Computed values

According to r²SCAN, ScRh4Sn3 (I4/mmm) has a L* value of 74, a color coordinate a* of 1, a b* (CIELAB color) of 1 and a chroma C* of 1.
According to r²SCAN, Br<sub>3</sub>C<sub>2</sub>Gd<sub>4</sub> (Pnma) has a L* value of 55, a color coordinate a* of 2, a b* (CIELAB color) of -1 and a chroma C* of 3.
According to r²SCAN, La<sub>3</sub>Mg<sub>4</sub> (I4/mmm) has a L* value of 87, a color coordinate a* of -2, a b* (CIELAB color) of 3 and a chroma C* of 4.
According to r²SCAN, SmIrGe2 (Immm) has a L* value of 71, a color coordinate a* of 1, a b* (CIELAB color) of -1 and a chroma C* of 1.
According to r²SCAN, Ag<sub>3</sub>Au<sub>3</sub>Cu<sub>2</sub> (Immm) has a L* value of 88, a color coordinate a* of 4, a b* (CIELAB color) of 16 and a chroma C* of 17.
At the r²SCAN level, Ca3Zn3Al (Cmcm) shows a L* value of 86, a color coordinate a* of 0.00, a b* (CIELAB color) of 6 and a chroma C* of 6.
At the r²SCAN level, F<sub>6</sub>NaRb<sub>2</sub>Zn (Fm-3m) shows a L* value of 36, a color coordinate a* of 1, a b* (CIELAB color) of -32 and a chroma C* of 32.
According to r²SCAN, La<sub>2</sub>PdZn (P2<sub>1</sub>/m) has a L* value of 79, a color coordinate a* of 0.00, a b* (CIELAB color) of 13 and a chroma C* of 13.
At the r²SCAN level, η-Ti3N2 (R-3m) shows a L* value of 80, a color coordinate a* of -1, a b* (CIELAB color) of 6 and a chroma C* of 6.
At the r²SCAN level, AuZn<sub>15</sub> (P-6m2) shows a L* value of 90, a color coordinate a* of 0.00, a b* (CIELAB color) of -4 and a chroma C* of 4.
According to r²SCAN, GeP<sub>2</sub>Sc<sub>6</sub>Te<sub>3</sub> (C2/m) has a L* value of 67, a color coordinate a* of 3, a b* (CIELAB color) of 2 and a chroma C* of 4.
According to r²SCAN, CaIrRhSn<sub>2</sub> (P4/nmm) has a L* value of 80, a color coordinate a* of 1, a b* (CIELAB color) of 7 and a chroma C* of 8.
According to r²SCAN, Ru<sub>5</sub>SnTi<sub>4</sub> (P4/mmm) has a L* value of 81, a color coordinate a* of 2, a b* (CIELAB color) of -3 and a chroma C* of 3.
At the r²SCAN level, Y3Pt2Si4 (C2/m) shows a L* value of 73, a color coordinate a* of 4, a b* (CIELAB color) of 12 and a chroma C* of 13.
At the r²SCAN level, CoLaSc<sub>2</sub> (P4/mmm) shows a L* value of 80, a color coordinate a* of -1, a b* (CIELAB color) of 0.00 and a chroma C* of 2.
At the r²SCAN level, Au<sub>5</sub>BiPd<sub>4</sub> (C2/m) shows a L* value of 82, a color coordinate a* of 1, a b* (CIELAB color) of 5 and a chroma C* of 5.
At the r²SCAN level, HfPScSe (R3m) shows a L* value of 68, a color coordinate a* of 8, a b* (CIELAB color) of 7 and a chroma C* of 11.
At the r²SCAN level, La2AgGa3 (Fmmm) shows a L* value of 74, a color coordinate a* of -1, a b* (CIELAB color) of 2 and a chroma C* of 3.
According to r²SCAN, In<sub>2</sub>NbTi<sub>3</sub> (P4/mmm) has a L* value of 77, a color coordinate a* of -1, a b* (CIELAB color) of 4 and a chroma C* of 4.
At the r²SCAN level, CoGa<sub>3</sub>Rh<sub>2</sub> (P4/mmm) shows a L* value of 74, a color coordinate a* of 0.00, a b* (CIELAB color) of -1 and a chroma C* of 1.
At the r²SCAN level, In<sub>6</sub>IrSr (P4/mmm) shows a L* value of 80, a color coordinate a* of 0.00, a b* (CIELAB color) of -3 and a chroma C* of 3.
At the r²SCAN level, Sr3Pt4Si2 (C2/m) shows a L* value of 74, a color coordinate a* of -1, a b* (CIELAB color) of 3 and a chroma C* of 4.
According to r²SCAN, AlCu (P2<sub>1</sub>2<sub>1</sub>2<sub>1</sub>) has a L* value of 89, a color coordinate a* of -1, a b* (CIELAB color) of 1 and a chroma C* of 1.
According to r²SCAN, Sr3Pd4As4 (Pmmm) has a L* value of 67, a color coordinate a* of -1, a b* (CIELAB color) of 1 and a chroma C* of 1.